1. hexagonal AlN (0001)B deposited on cubic HfO2 (111), lattice match 2: r2SCAN+rVV10 interfacial work of separation 3.13 J/m², shortest interatomic distance across the interface 1.90 Å, interface dipole 0.853 eV
2. cubic ZnAl2O4 (110) deposited on cubic PbTiO3 (110), lattice match 2: r2SCAN+rVV10 interfacial work of separation 3.02 J/m², shortest interatomic distance across the interface 1.84 Å, interface dipole 1.25 eV
3. rhombohedral AlF3 (01-12) deposited on orthorhombic Ag2GeO3 (010), lattice match 2: r2SCAN+rVV10 interfacial work of separation 1.03 J/m², shortest interatomic distance across the interface 1.80 Å, interface dipole 1.47 eV
4. antifluorite Mg2Si (111) with a δ-NbN (100) overlayer: r2SCAN+rVV10 with HSE06 band edges (remark: this method failed a lab check: a barrier's change between two metals on one substrate) n-SBH -0.0264 eV, p-SBH 0.564 eV
5. fluorite CaF2 (111)/monoclinic YNbO4 (22-1) heterojunction: r2SCAN+rVV10 with HSE06 band edges valence band offset Ev(film) − Ev(substrate) -1.62 eV, conduction band offset Ec(film) − Ec(substrate) 2.68 eV
6. Bi3Au/Al2O3 gate stack: r2SCAN with HSE06 band edges (remark: a learned potential made the glass; doubtful) p-SBH 3.93 eV
7. NiTa/Al2O3 gate stack: r2SCAN meta-GGA (remark: a learned potential made the glass; this method failed a lab check: effective work function on HfO₂) effective workfunction Φ_eff 3.98 eV
8. Fd-3m La2Zr2O7(110) on I-42d CuInS2(110): r2SCAN+rVV10 interfacial work of separation 0.730 J/m², shortest interatomic distance across the interface 2.04 Å, interface dipole -1.48 eV
9. MoxW1−xSe2 (x = 0.25)/MoSSe heterobilayer: r2SCAN+rVV10 with HSE06 band edges conduction band offset Ec(top layer) − Ec(bottom layer) 0.0574 eV
10. cubic CoSi2 (111) deposited on cubic ScN (100): r2SCAN+rVV10 shortest interatomic distance across the interface 1.84 Å, interface dipole 2.09 eV
11. double perovskite Ca3WO6 (10-1) with an orthorhombic YGe (001) overlayer: r2SCAN+rVV10 with HSE06 band edges (remark: this method failed a lab check: a barrier's change between two metals on one substrate) n-SBH 0.313 eV, p-SBH 4.31 eV
12. α-Cr2O3 (0001) with a fcc Ag (111) overlayer: r2SCAN+rVV10 with HSE06 band edges (remark: this method failed a lab check: a barrier's change between two metals on one substrate) n-SBH 1.88 eV, p-SBH 2.67 eV